r2SCAN+rVV10 gives a 3-atom Ag cluster on β-Si3N4(10-10) with 4.5 NH2 and 4.5 NH per nm² (lowest heaped or upright form) (remark: may include a change of the surface itself) a shortest Ag-Ag bond length in the cluster of 2.59 Å, a d_min(N_surf) of 2.26 Å, a Bader charge transfer from the cluster to the support (positive when the cluster loses electrons) of -0.11 e, a Hirshfeld-partitioned net spin moment on the supported cluster of 0.8 Bohr magnetons and a cluster–substrate binding energy excluding the relaxation of the detached cluster (positive = bound) of 2.01 eV.

r2SCAN+rVV10 gives a 3-atom Ag cluster on bare CoSi2(111), ending in a Si-Co-Si trilayer (lowest heaped or upright form) a shortest Ag-Ag bond length in the cluster of 2.66 Å, a d_min(Co_surf) of 2.55 Å, a Bader charge transfer from the cluster to the support (positive when the cluster loses electrons) of 0.01 e, a Hirshfeld-partitioned net spin moment on the supported cluster of 0.0 Bohr magnetons and a cluster–substrate binding energy excluding the relaxation of the detached cluster (positive = bound) of 5.14 eV.